Computed values

## Zn<sub>5</sub>MgS<sub>3</sub>Te<sub>3</sub> (P3m1), neutral vacancy on the Te sublattice (VTe) (site 3 of 3), 36-atom cell, from the pure elements
MACE-MPA-0 (machine-learned potential) results
formation energy: 2.29 eV

## MgSc2TaN4 (P2/m)
DFT (r2SCAN) results
density of states within about 0.4 eV of the Fermi level: 0.151 states/eV per atom

## NbBa<sub>2</sub>Li<sub>3</sub>N<sub>4</sub>(001) slab (C2/c), 4.8 Å film
HISS+SOC results
electron affinity: 0.81 eV

## beta-dichromium nitride (P-31m), Ti atom occupying a Cr lattice site (TiCr), 1 in 18
SCAN results
remark: doubtful: it includes the strain energy of another functional's geometry
substitution energy: -1.89 eV

## AgPt<sub>2</sub>S<sub>3</sub> (P-3m1), neutral S on the Pt site (SPt) (6-fold site), 36-atom cell, from the pure elements
DFT (r2SCAN) results
formation energy: 2.30 eV

## Ru<sub>5</sub>Cr(010) slab (Cm), 5.3 Å film
DFT (r2SCAN) results
density of states within about 0.2 eV of the Fermi level: 1.287 states/eV per atom

## Ga<sub>2</sub>Ni<sub>4</sub>La<sub>3</sub>(010) slab (C2/m), 8.4 Å film
hybrid DFT (HSE06) results
calculated band gap: 0.00 eV

## CoSi4 (P3121)
hybrid DFT (HSE06) results
remark: doubtful: the average over energy may be far from the value at the Fermi level itself, and can even change the other way
density of states within about 0.4 eV of the Fermi level: 0.178 states/eV per atom

## SrSi6 (Cmcm), Al substituting for Si (site 2 of 3), 1 in 36
hybrid DFT (HSE06) results
remark: doubtful: it includes the strain energy of another functional's geometry
substitution energy: -0.35 eV

## Co<sub>2</sub>HgCuS<sub>4</sub> (P2/m)
DFT (PBEsol) results
calculated band gap: 0.00 eV

## Zn<sub>3</sub>AgPt<sub>12</sub> (P4/mmm), neutral Ag on the Pt site (AgPt) (site 3 of 5), 32-atom cell
DFT (r2SCAN) results
density of states within about 0.4 eV of the Fermi level: 0.721 states/eV per atom

## Ti<sub>4</sub>MgO<sub>8</sub> (F-43m)
HISS results
density of states within about 0.4 eV of the Fermi level: 0.282 states/eV per atom

## platinum pernitride (Pa-3), vanadium atom occupying a Pt lattice site, 1 in 8
r2SCAN+rVV10 results
remark: doubtful: it includes the strain energy of another functional's geometry
substitution energy: -1.22 eV

## Pt<sub>3</sub>SeS<sub>5</sub> (Cm), freestanding sheet, 2 layers
N12-SX results
remark: doubtful
electron affinity: 3.90 eV

## TbCsS<sub>2</sub>(11-20) slab (R-3m), 8.1 Å film
hybrid DFT (HSE06) results
largest spin moment on one atom: 5.912 μB

## Co2Pt3Cu3 (R3m), Ga substituting for Co (next to 6 Co and 6 Cu), 12.5% Ga
DFT (PBEsol) results
density of states within about 0.4 eV of the Fermi level: 0.915 states/eV per atom
spin polarisation near the Fermi level: -35.83 %
net spin moment of the cell: 12.73 μB
largest spin moment on one atom: 1.807 μB

## SrAu2Ga2Sn (P-3m1), (11-20) surface, 6.8 Å film
r2SCAN+SOC results
remark: doubtful: it includes the strain energy of another functional's geometry
surface energy: 0.67 J/m2

## NiPdMg<sub>2</sub> (P4/mmm)
WC results
density of states within about 0.4 eV of the Fermi level: 0.382 states/eV per atom

## ordered Mg<sub>0.375</sub>Zn<sub>0.625</sub>S (P3m1), As atom occupying a S lattice site (AsS) (site 5 of 8), 1 in 24
DFT (r2SCAN) results
net spin moment of the cell: 1 μB
largest spin moment on one atom: 0.424 μB

## Ti5ZnSb2 (I4/mcm), (100) surface, 10.4 Å film
DFT (r2SCAN) results
work function: 4.24 eV

## AlInTiHf (I4/mmm)
hybrid DFT (HSE06) results
formation energy: -0.34 eV/atom

## Au5Cu2 (C2/c), (100) surface, 12.6 Å film
DFT (PBEsol) results
surface energy: 1.36 J/m2

## monoclinic zirconia (P2<sub>1</sub>/c), Ru atom occupying a Zr lattice site (RuZr), 6.25% Ru
BLYP results
calculated gap between filled and empty levels: 0.193 eV

## InSc<sub>2</sub>N(001) slab (Cmcm), 9.0 Å film
DFT (r2SCAN) results
work function: 3.37 eV